{"formula": "tetragonal SrAu₃Al₄", "sg": "P4/mmm", "xc": "r2SCAN", "bulk elastic modulus [GPa]": 90}